Calculated properties

[r2SCAN + SOC] VFe2Ir (P4/mmm): m_orb(V) for M ∥ c = -0.050 Bohr magnetons, m_orb(Fe) for M ∥ c = 0.074 Bohr magnetons, m_orb(Ir) for M ∥ c = 0.078 Bohr magnetons, orbital moment of V for a-axis magnetisation = -0.032 Bohr magnetons, orbital moment of Fe for a-axis magnetisation = 0.082 Bohr magnetons, orbital moment of Ir for a-axis magnetisation = 0.064 Bohr magnetons